HfV2Se6 (C2/m) by optPBE-vdW => calculated E_g 0.00 eV